Calculated properties

baddeleyite-type HfO$_{2}$, interstitial F atom complexed with a Nb-on-Hf substitution, charge +1, spin 1/2, about C1 symmetry, nucleus: Hf with 7 O at 2.05 to 2.26 Å, 3.01 Å from the atom with the most spin by PBEsol on HSE06 geometries -> ∫(ρ↑ − ρ↓) dV over the atom's Voronoi cell -0.005 electrons
ordered Hf$_{0.5}$Zr$_{0.5}$O$_{2}$ [No. 7], O monovacancy complexed with a Ta-on-Hf substitution, polar orthorhombic phase, Hf and Zr in alternate (001) planes, charge 0, spin 1/2, on the O site with 2 Hf and 2 Zr at a mean 2.19 Å, about C1 symmetry, nucleus: Ta with 6 O at 2.03 to 2.18 Å, part of the defect and with the most spin by hybrid DFT (HSE06) -> ∫(ρ↑ − ρ↓) dV over the atom's Voronoi cell 0.613 electrons, s contribution to the site's PAW-sphere spin magnetisation 0.087 electrons, net p-electron spin within the atom's projector augmented-wave sphere 0.003 electrons, d-orbital spin population in the atom's PAW sphere 0.547 electrons, atomic f spin population ρ$_{f}$ (PAW sphere) 0.001 electrons